First-principles data

Crystal	System	Functional	Remark	Thermodynamic charge transition level ε(-1/-2) referenced to the In0.5Ga0.5As valence band maximum [eV]
Ga vacancy near the interface between Al2O3 and As-terminated In0.5Ga0.5As(001)	2.4 Å into the In0.5Ga0.5As from interface 1, the upper As-terminated (001) face of In0.5Ga0.5As against Al2O3, site bonded to 4 As	HISS	one site in one model; one charge is only metastable; includes a wider rearrangement of the stack; the carrier is trapped on other atoms nearby; not converged with the cell's size; the same calculation in HSE06 missed its lab check	1.11